Crystal  Space group  Case  Theory  Result
Pd5Au2Zn2(001) surface  #12  film 11.3 angstroms in thickness  vdW-DF3-opt1  average DOS within approximately ±0.2 eV of the Fermi level 0.611 states/eV per atom
Ta2WMoN4  P3m1  -  r²SCAN  average DOS within approximately ±0.4 eV of the Fermi level 0.285 states/eV per atom
La3ZnIn2  #164  -  MACE-MPA-0 (machine-learned potential)  wavenumber of the lowest-lying optical phonon at the Brillouin zone centre (negative if imaginary) 34.78 cm⁻¹
BaTiV2O8(110) surface  #12  film 4.7 angstroms in thickness  HSE  calculated energy band gap 4.15 eV